First-principles data

SrPdTe in P-6m2, (11-20) surface, 6.9 Å film by GGA-PBEsol => electron affinity χ 3.5 eV
Mg2NiBr6 in C2/m, freestanding sheet, 1 layer by HSE03 => electron affinity χ 4.2 eV